First-principles data

Al(N(CH3)2)2F(ad) → Al(N(CH3)2)2(ad) + F(ad) on Al3Ti(110) (Al-terminated) was studied in RPBE//rev-vdW-DF2, where its intrinsic activation energy of the surface step, from the adsorbed reactant equals 0.52 eV and its saddle-point energy with respect to the gaseous reactant equals -0.89 eV.
Within ωB97M-V//PBE0-D3(BJ), the gas-phase reaction TaF5(SMe2) → TaF5 + Me2S (remark: not checked against measurements) is found to have a bond dissociation enthalpy (BDE) at 298 K of 96.6 kJ/mol, a Gibbs energy change on reaction at 298 K and 1 bar of 50 kJ/mol, a Gibbs energy change on reaction at 500 K and 1 bar of 18 kJ/mol and a Gibbs energy change on reaction at 700 K and 1 bar of -14 kJ/mol.
an isolated O⁰–Sr⁰ atom pair (lowest-energy state found, separate α and β spatial orbitals) was studied in scalar-relativistic CCSD(T) (remark: unlike r2SCAN's), where its net number of unpaired electrons at 0.35 Å equals 0.00 and its net number of unpaired electrons at 0.5 Å equals 0.00.
Within harmonic transition-state theory on rev-vdW-DF2, the conversion of adsorbed Al(CH3)3I and adsorbed ScI2 into adsorbed Al(CH3)2I and adsorbed Sc(CH3)I2 on Al/Sc-terminated Al3Sc(111) (remark: this method missed its lab check on barriers; an adsorbate has partly split; the saddle is only one stage's, and another may be higher; DFT didn't follow the whole path) is found to have a log10 of the forward rate coefficient in s⁻¹ per surface site at 200 °C, for unit coverages of the reactants of 10.2, a log10 of the forward rate coefficient in s⁻¹ per surface site at 300 °C, for unit coverages of the reactants of 10.7 and a log10 of the forward rate coefficient in s⁻¹ per surface site at 400 °C, for unit coverages of the reactants of 11.0.
The ligand transfer F* + GeCl4 → Cl* + GeFCl3, which hands Cl to a top Ga atom (originally bonded to 3 F and 2 O) on fluorinated β-Ga2O3(010), θ(F) = 11.6 nm⁻² (lateral cell area of 1.37 nm²) was studied in RPBE//r2SCAN+rVV10 (remark: r2SCAN+rVV10 missed its lab check on barriers; the surface is metastable, as it has a lower form), where its E(TS) − E(adsorbed state) equals 0.35 eV, its transition state energy with respect to the separated reactants equals 0.91 eV and its reverse barrier from the adsorbed products equals 0.29 eV.
A substitutional lithium impurity at the titanium site in Si2Ti [Fddd] was studied in PBEsol on r2SCAN geometries (remark: not checked against measurements), where its defect formation energy of dissolved Li, chemical potentials fixed by bulk Li and bulk Ti equals 2.77 eV.
Within r2SCAN+rVV10 with PBEsol's Born charges and ε∞, TiO2 in the rutile structure with Al on 2 of the Ti sites and 1 O site left vacant in 8 formula units (lowest-energy ordering sampled, (100) thin film, biaxial misfit strain of -1%, P1 structure, undistorted rutile axes, clamped single domain at 0 K) (remark: this method missed its lab check; undoped rutile TiO2 comes out much too soft) is found to have an orientationally averaged static dielectric constant of 39.7, a static dielectric constant perpendicular to the film of 30.4, an a-axis static dielectric constant of 30.5, a static dielectric constant along b of 28.9 and a c-axis static dielectric constant of 59.6.
Within transition-state theory on ωB97M-V//r2SCAN+rVV10, (cyclopentadienyl)tris(dimethylamido)hafnium adsorbed on a-Si2N2O (NH2: 1.7 nm⁻², OH: 3.4 nm⁻², NH: 3.4 nm⁻²) (surface cell area 1.18 nm², p = 10 Pa) (remark: not checked against measurements; one patch of a glass that a learned potential made; the slab has a lower form) is found to have a base-10 logarithm of the equilibrium fractional coverage of the intact adsorbate at 250 °C, without reactions of -6.4.
Within r2SCAN meta-GGA, diffusion of the interstitial H along the Σ13 (510)[001] symmetric tilt grain boundary in diamond-cubic Si (charge state of the defect: 0) (remark: not checked against measurements) is found to have a defect segregation energy E_seg, referenced to the same defect in bulk silicon (negative if bound) of -0.74 eV.
self-trapped holes (a peroxide at charge +2) in amorphous InGaZnO4 of low density (5.24 g/cm³) (mean over sites at the top of the valence band, Fermi level at the conduction band minimum, against the perfect film) was studied in r2SCAN meta-GGA (remark: a learned potential made the glass; not checked against measurements, and a related check on crystals missed), where its defect formation energy E^f[X^q] for q = +2 equals 3.30 eV.
The band of the skeletal bend at Al bonded to six O (mixed with the antisymmetric Al-O stretch of O bonded to two Al and Hf; skeletal bend at Hf bonded to six O; one mode per cell) at the reacting site after the step O-H* + Hf(OMe)4 → O-Hf(OMe)3* + MeOH on hydroxylated alpha-Al2O3 (0001) carrying 15.3 × 10¹⁴ bridging OH/cm² (lateral cell size 1.4 nm²) was studied in DFT (PBEsol) (remark: not checked against measurements; the product may have lower forms; less sure, as it couples to atoms that were held; rough, from few k-points), where its infrared intensity per cell, sum of the two in-plane polarizations equals 140 km/mol.
a single Rh adatom on α-cristobalite SiO2(101) with 4.9 F per nm² (unreacted with the surface) was studied in DFT (PBEsol) (remark: the same calculation in r2SCAN+rVV10 missed its lab check; an atom lies within the surface), where its E_bind vs. free atom (> 0 if bound) equals 1.44 eV.